Computed values

Compound, Space group, System, Theory, Result, expt.
Ba2ScSbO6, Fm-3m, (110) surface, r²SCAN, surface energy 1.46 J/m², -
tetragonal BiIO, P4/nmm, -, r²SCAN+rVV10, density 7.94 g/cm³; energy above competing phases -45 meV/atom; cohesive energy 3.38 eV/atom, "density = 7.922 g/cm³ (tetragonal, 298 K)"